Computed values

| crystal | symmetry | system | functional | remark | result |
|---|---|---|---|---|---|
| NaSc2AsO6 | R3 | - | hybrid DFT (HSE06) | doubtful | hole conductivity effective mass (directional harmonic mean) 4.992 m0 |
| orthorhombic FeMoV6 | Cmmm | - | DFT (LDA) | - | near-Fermi-level density of states (DOS, window half-width ≈ 0.2 eV) 1.054 states/eV per atom |
| orthorhombic NbO8TaTi2 | Pnc2 | under an applied pressure of 12 GPa | DFT-PBEsol | doubtful | cell volume per atom 10.4 Å³/atom |
| tetragonal Co2Si2Y | I4/mmm | under an applied pressure of 5 GPa | DFT-PBEsol | - | near-Fermi-level density of states (DOS, window half-width ≈ 0.2 eV) 0.542 states/eV per atom |